CrMn2Ni5 (space group I4/mmm); PET-OMat-S (machine-learned potential); bulk modulus K: 177 GPa
Au4CuInSn6 intermetallic (space group R3, #146); r2SCAN meta-GGA; lattice constant a: 7.662 Å; lattice parameter c: 16.45 Å
YNb3Fe8 intermetallic (space group P3m1, #156), V_Nb⁰ defect (next to 12 Fe, 1 Nb and 3 Y), 36-atom cell, from the pure elements; r2SCAN meta-GGA; formation energy E_f: 2.05 eV
Pt3In2 intermetallic (space group P63/mmc, #194), Ni_Pt defect, 1 in 24; OFR2; DOS near E_F (about ±0.4 eV): 0.243 states/eV per atom
PtPdIn intermetallic (space group C2/m, #12), Pt_Pd⁰ defect, 36-atom cell; HSE12; DOS near E_F (about ±0.4 eV): 0.234 states/eV per atom
V3Si2 (space group P4/mbm); MS1; DOS near E_F (about ±0.2 eV): 0.725 states/eV per atom
Pt2CuAl intermetallic (space group P4/mmm, #123), In_Pt defect, 1 in 16; HSE06 hybrid DFT; DOS near E_F (about ±0.4 eV): 0.186 states/eV per atom
HfZnGa2 intermetallic (space group P4/mmm, #123); PET-OMat-S (machine-learned potential); atomic volume: 16.7 Å3/atom
LaSc3Al8 intermetallic (space group P3m1, #156), La_Sc⁰ defect (next to 12 Al, 3 La and 1 Sc), 36-atom cell; r²SCAN+D3(BJ)-ATM; DOS near E_F (about ±0.4 eV): 0.519 states/eV per atom
scandium antimonide (space group P63/mmc, #194); r2SCAN meta-GGA; lattice constant a: 4.159 Å; lattice parameter c: 13.73 Å
K3ScCl6 (potassium scandium chloride) (space group R-3, #148), Pb_Sc defect, 1 in 4; TM; net spin magnetic moment per cell: 1 μB; maximum spin magnetic moment on a single atom: 0.247 μB
Ba6Mg5Ag intermetallic (space group Cmmm, #65), (1 0 0) facet, 9.0 Å film; r2SCAN meta-GGA; workfunction: 2.52 eV
trigonal silver fulminate (AgNCO) (space group R-3), Zn substituting for Ag, 1 in 6; GGA-PBEsol; substitution energy: 0.40 eV
Ba4Hg2AsP3 (space group Cm); r2SCAN meta-GGA; E_f: -1.02 eV per atom
Hf2N (space group P-3m1); HSE06 hybrid DFT; DOS near E_F (about ±0.2 eV): 0.515 states/eV per atom; average Fermi velocity: 4.417 10⁵ m/s
Hf3MnIr2 intermetallic (space group P4/mmm, #123), (1 1 0) facet, 4.6 Å film; HSE06 hybrid DFT; workfunction: 4.16 eV
ordered SnS0.5Se1.5 (space group Pmn21, #31), sheet, 2 layers; r²SCAN+rVV10; calculated E_gap: 1.06 eV
Fe3Co3Pt2Ni2 (space group P4mm); EAM (force field) (remark: doubtful: it relaxed to a cell whose proportions differ from the given one's by over 8%); bulk modulus K: 199 GPa
MgPb4Se5 (space group C2/m), (110) surface, 12.0 Å film; rev-vdW-DF2 (remark: doubtful: it includes the strain energy of another functional's geometry); surface energy σ: 0.55 J/m²
RuNi4Al5 intermetallic (space group P4/mmm, #123), Cd_Al defect (site 3 of 3), 1 in 20; r²SCAN+SOC; DOS near E_F (about ±0.4 eV): 0.447 states/eV per atom
IrCo intermetallic (space group R-3m, #166); HSE06 hybrid DFT (remark: doubtful: it includes the strain energy of another functional's geometry); E_f: 0.00 eV per atom
Ta2W2S7Te (space group P1), neutral W vacancy (6-fold site), 24-atom cell, from the pure elements; r²SCAN+D3(BJ) (remark: doubtful: the cell, or its vacuum, may be too small for this result); formation energy E_f: 4.78 eV
rock-salt KCl (space group Fm-3m), neutral Cl vacancy, 32-atom cell; GGA-PBEsol; calculated largest E_g near the Fermi energy: 4.147 eV; calculated energy separation between the highest filled and lowest empty states: 0.297 eV; vs experiment: undoped KCl (rock-salt, Fm-3m): band gap 8.5 eV (approximate)
AlFe9Si6 (space group C2/m), far pair; r2SCAN meta-GGA; shortest Al···Al pair distance d_min: 3.572 Å
TiSn2 (space group Fddd), (010) surface, 4.8 Å film; HSEsol; DOS near E_F (about ±0.2 eV): 0.330 states/eV per atom
NaScGe2O6 (space group C2/c), (001) surface, 5.3 Å film; DFT-LDA; CBM depth below vacuum: 3.90 eV
zinc-blende indium(III) arsenide (space group F-43m, #216), W_In defect, 1 in 16; GGA-PBEsol (remark: doubtful); net spin magnetic moment per cell: 1.074 μB; maximum spin magnetic moment on a single atom: 0.542 μB
ordered TiSe0.5S2.5 (space group Pm, #6); DFT-LDA (remark: doubtful: it includes the strain energy of another functional's geometry); ΔH_mix relative to TiS3 (P21/m) and TiSe3 (P21/m): 3.938 meV per atom
La2Ru2Al (space group Immm), neutral Ru vacancy, 35-atom cell; r2SCAN meta-GGA; DOS near E_F (about ±0.4 eV): 0.680 states/eV per atom
ordered Cd0.75Hg0.25Te(11-20) (space group P3m1, #156), 11.5 Å film; GGA-PBEsol; calculated lowest direct bandgap: 1.171 eV; vs experiment: Cd0.75Hg0.25Te (alloy, F-43m): optical gap 1.03 eV (film, electrodeposited, annealed at 300 C, optical absorption)
BaAuAgGe2 (space group I-4m2), (100) surface, 6.9 Å film; GGA-PBEsol; surface energy σ: 0.86 J/m²
TiCoSi4 (space group R-3m), (11-20) surface, 9.0 Å film; HSE06 hybrid DFT; DOS near E_F (about ±0.2 eV): 0.357 states/eV per atom